Simulation summary

Na2TlCl3 (Immm, No. 71) by DFT (PBEsol) -> electron effective mass 0.76 m₀
BaZrN2 (I-42d, No. 122) by r2SCAN meta-GGA -> electron effective mass 0.88 m₀